Simulation summary

According to DFT-HSE06, an O atom (bonded to 3 Zr at 2.12 to 2.35 Å and 1 Hf at 2.19 Å; 4.0 Å into the amorphous Hf0.5Zr0.5O2 from the SiO2/Hf0.5Zr0.5O2 interface nearest the channel's upper face) in a stack of film of Hf0.5Zr0.5O2 on SiO2-covered Si(001) (remark: one small model of the interface) has a ground-state IAO charge of O of -0.80 e.
At the RPBE//r2SCAN+rVV10 level, the reaction In(acac)2* + Hacac(g) → In(acac)3* + H* (on O) at a top In atom (originally bonded to 5 O) on clean In2O3(111), bixbyite (D5_3) structure (1.78 nm² cell) (remark: not checked against measurements; a state may be metastable; crowded by its periodic images) shows a ligand-uptake reaction energy of 0.00 eV.
According to HSE06-D3(BJ)//r2SCAN+rVV10, the reaction SiH3(g) + H* → SiH4(g) (abstraction by a radical) at a surface Si atom on hydrogen-covered silicon (001) 2×1 surface (2.36 nm² cell) (remark: not checked against measurements) has an energy of adsorption before reaction, with negative values for bound states of -0.34 eV, a reaction energy with both reactants and products at infinite separation of -0.54 eV, a product-complex energy relative to the separated reactants (products adsorbed, not yet desorbed) of -0.88 eV and an E_des (product) of 0.34 eV.
According to DD-RSH-CAM, aluminum-site vanadium in wurtzite AlN (remark: this method missed its lab check on levels) has a ZPL (e⁻ capture at q = +1) of 4.01 eV, a Franck–Condon relaxation energy on electron trapping by the +1 charge state of 0.95 eV, an average phonon energy ⟨ħω⟩ for electron trapping at a defect of charge +1 of 97 meV, a lower limit of the Huang-Rhys parameter for electron capture at q = +1 of 9.7, a classical barrier for nonradiative electron capture in the +1 charge state of 2.47 eV and an emission peak energy for radiative electron capture in charge state +1 of 3.06 eV.